DFT results

Calculations on Al5P3BiSb in R3m (under +1.8% shear between [1-100] and [0001]) with GGA-PBEsol yield a lowest optical phonon at the zone centre (negative if imaginary) of 30.10 cm⁻¹.

With GGA-PBEsol, we obtain for BaAgAuF6 in C2 a lowest optical phonon at the zone centre (negative if imaginary) of 48.86 cm⁻¹.

Calculations on Rb2AuCuSe2 in C2/m (+2% uniaxial strain along [100], other dimensions held) with r²SCAN yield a lowest optical phonon at the zone centre (negative if imaginary) of 28.08 cm⁻¹, a mean electronic relative permittivity of 4.373 and a long-wavelength refractive index (mean over directions) of 2.091.

Calculations on In4PSb3 in P3m1 with GGA-PBEsol yield a lowest optical phonon at the zone centre (negative if imaginary) of 26.92 cm⁻¹.